Computed values

fcc Rh Σ7 (321)[1̄11] symmetrical tilt boundary containing Ti, most stable site, solute coverage of 1 atom per 0.81 nm²; r2SCAN; shortest Ti-Rh distance from the solute 2.60 Å; Bader charge of the Ti solute 1.56 e; Hirshfeld magnetic moment of the Ti solute 0.00 μB; Voronoi volume of the Ti solute 14.6 Å³